Computed values

With r2SCAN+SOC, we obtain for ZrNbSiC (space group P-6m2) a density of states within about 0.2 eV of the Fermi level of 0.460 states/eV per atom.
Calculations on Sc2AlO (space group P6_3/mmc) with HSE yield a density of states within about 0.2 eV of the Fermi level of 0.303 states/eV per atom, a shear modulus (Hill average) of 86.33 GPa, a Young's modulus (Hill average) of 207.5 GPa, an elastic constant C11 of 217.3 GPa, an elastic constant C12 of 53.85 GPa and an elastic constant C13 of 69.93 GPa.
With HSE06+D3(BJ), we obtain for TiPtS3Se (space group P3m1) a density of states within about 0.2 eV of the Fermi level of 0.374 states/eV per atom, a spin polarisation near the Fermi level of 65.01 % and a largest spin moment on one atom of 0.220 μB.
With HSE, we obtain for Ag2AuIn (space group R3m) (on the lattice of Ag2ZnIn) a density of states within about 0.2 eV of the Fermi level of 0.262 states/eV per atom.
Calculations on Mg3ZnO (space group Pm-3m) with r2SCAN-L yield a density of states within about 0.2 eV of the Fermi level of 0.218 states/eV per atom.
With DFT-LDA, we obtain for Pd3Al2 (space group I4/mmm) a density of states within about 0.2 eV of the Fermi level of 0.323 states/eV per atom.
With GGA-PBEsol, we obtain for Ni3Sn-type LaAl3 (remark: doubtful) a density of states within about 0.2 eV of the Fermi level of 0.321 states/eV per atom.
Calculations on Y4N3 (space group Pm-3m) with r²SCAN yield a density of states within about 0.2 eV of the Fermi level of 0.362 states/eV per atom.
Calculations on ordered Sn0.125Ge0.625Si0.25 (space group Cmm2) with DFT-LDA yield a density of states within about 0.2 eV of the Fermi level of 0.030 states/eV per atom.
Calculations on ordered Hf3Te0.5Se1.5 (space group Amm2) (cell parameters taken from Ti6TeSe3) with MGGAC yield a density of states within about 0.2 eV of the Fermi level of 0.294 states/eV per atom.
Calculations on B3N2As (space group P3m1) with LAK yield a density of states within about 0.2 eV of the Fermi level of 0.048 states/eV per atom.
With LAK, we obtain for LaCuGa2 (space group R-3m) a density of states within about 0.2 eV of the Fermi level of 0.449 states/eV per atom and a mean Fermi velocity of 5.653 10⁵ m/s.
Calculations on Sr2PdCu (space group R3m) with r²SCAN yield a density of states within about 0.2 eV of the Fermi level of 0.652 states/eV per atom and a mean Fermi velocity of 4.925 10⁵ m/s.
Calculations on TaNiCo4 (space group F-43m) with PBEsol+SOC yield a density of states within about 0.2 eV of the Fermi level of 1.755 states/eV per atom, a largest spin moment on one atom of 1.060 μB and a largest orbital moment on one atom, in size of 0.077 μB.
Calculations on SrCuP (space group P-6m2) with MS-PBEl yield a density of states within about 0.2 eV of the Fermi level of 0.211 states/eV per atom and a mean Fermi velocity of 3.302 10⁵ m/s.
Calculations on D022 VPt3 (space group I4/mmm) (+1.5% [110] uniaxial strain, lateral dimensions fixed) with r²SCAN yield a density of states within about 0.2 eV of the Fermi level of 0.777 states/eV per atom, a mean Fermi velocity of 3.888 10⁵ m/s, a spin polarisation near the Fermi level of 44.96 %, a largest spin moment on one atom of 1.383 μB, an energy relative to the unstrained cell of 4.570 meV/atom and a uniaxial stress, positive in tension of 6.358 GPa. As measured, unstrained VPt3 (phase not stated) has an ordered moment of 1 μB (for V, 1.7 K, atomically ordered).
Calculations on Zr4AuIn3 (space group P4/mmm) with optB88-vdW yield a density of states within about 0.2 eV of the Fermi level of 0.666 states/eV per atom.
With HSE, we obtain for Mg2ScCu3 (space group P4/mmm) (cell parameters taken from Mg2ScPd3) a density of states within about 0.2 eV of the Fermi level of 0.356 states/eV per atom.
With LAK, we obtain for V5Mo2 (space group I4/mmm) (cell parameters taken from Ta5Mo2) a density of states within about 0.2 eV of the Fermi level of 1.630 states/eV per atom.
With DFT-LDA, we obtain for TiW6Ga (space group Amm2) (remark: doubtful: the average over energy may be far from the value at the Fermi level itself, and can even change the other way) a density of states within about 0.2 eV of the Fermi level of 0.754 states/eV per atom.
Calculations on ordered RuGe0.2Si0.8 (space group P4/mmm) with GGA-PBEsol yield a density of states within about 0.2 eV of the Fermi level of 0.100 states/eV per atom, a shear modulus (Hill average) of 114.3 GPa, a Young's modulus (Hill average) of 300.5 GPa, an elastic constant C11 of 516.1 GPa, an elastic constant C12 of 148.8 GPa and an elastic constant C13 of 150.7 GPa.
Calculations on TaHfMoRh (space group P4mm) (cell parameters taken from TaNbMoRh) with optB88-vdW yield a density of states within about 0.2 eV of the Fermi level of 0.501 states/eV per atom.
Calculations on L12 Pt3In (uniaxial strain ∥ [001]: +2.4%) with WC yield a density of states within about 0.2 eV of the Fermi level of 0.779 states/eV per atom and a mean Fermi velocity of 3.796 10⁵ m/s.
With GGA-PBEsol, we obtain for Cu2HgGeSTe2Se (space group Cm) a density of states within about 0.2 eV of the Fermi level of 0.101 states/eV per atom, a shear modulus (Hill average) of 22.08 GPa, a Young's modulus (Hill average) of 59.07 GPa, a Poisson's ratio (Hill average) of 0.337, a longitudinal speed of sound in a polycrystal of 3.716 km/s and a transverse speed of sound in a polycrystal of 1.841 km/s.